Simulation summary

At the HSE06 level, HfZrTi2O8 (Cm) (under uniaxial strain of -3% in the [010] direction, other dimensions fixed) shows a calculated band gap of 5.15 eV.

According to AM05, CoPd3Cu2Sn6 (P-3m1) (uniaxially strained by -3% along [0001]) has a calculated band gap of 0.00 eV.